Computed values

compound & space group & theory & remark & computed VBM–CBM gap [eV] \\
\hline
Rh$_4$TbB$_4$ & P4$_2$/nmc & DFT-r2SCAN & 4f levels left out & 0.00 \\